## Na3N (Pm-3m), neutral Na vacancy, 32-atom cell, N-rich
optB88-vdW results
remark: doubtful: it includes the strain energy of another functional's geometry
formation enthalpy: 1.95 eV

## monoclinic ordered WS1.75Te0.25 (Pm), Se-on-S substitution (site 7 of 7), 1 in 28
DFT (LDA) results
remark: doubtful: it includes the strain energy of another functional's geometry
substitutional energy: 0.62 eV

## B1 CdO
DFT-PBEsol results
density of electronic states g(E) within roughly 0.4 eV on either side of the Fermi level: 0.315 states/eV per atom
G_VRH: 49.12 GPa
Young's modulus (Voigt–Reuss–Hill average): 132.5 GPa
elastic constant C11: 217.5 GPa
elastic constant C12: 110.5 GPa
elastic constant C44: 46.40 GPa

## (11-20)-oriented rhombohedral NiGeO3 surface (R-3), 4.9 Å film
DFT-r2SCAN results
largest atomic spin magnetic moment: 1.645 μ_B

## orthorhombic LiInS2
HISS results
calculated VBM–CBM gap: 3.83 eV
experiment: band gap = 3.57 eV (298 K)

## La3Au2Si4 (C2/m), (001) surface, 8.3 Å film
DFT-r2SCAN results
density of electronic states g(E) within roughly 0.2 eV on either side of the Fermi level: 0.614 states/eV per atom

## monoclinic Au5In2 (C2/c)
DFT-r2SCAN results
remark: doubtful: it includes the strain energy of another functional's geometry
formation energy per atom: -0.15 eV/atom

## WSTe, In substituting for W (6-fold site) in a sheet, 1 in 12
DFT (LDA) results
remark: doubtful
electron work function: 5.04 eV

## cubic Ca3Cu4Ga4 (I-43m)
DFT-r2SCAN results
unit-cell parameter a: 7.472 Å

## (100)-oriented monoclinic V10Mo surface (C2/m), 5.3 Å film
DFT-r2SCAN results
density of electronic states g(E) within roughly 0.2 eV on either side of the Fermi level: 1.361 states/eV per atom

## Mg2WRh3 (P4/mmm), Ru substituting for Rh (next to 8 Mg and 4 Rh), 1 in 12
r2SCAN+SOC results
substitutional energy: 1.49 eV

## (010)-oriented monoclinic Ba3Ag4Sn2 surface (C2/m), 9.6 Å film
DFT (LDA) results
electron work function: 3.01 eV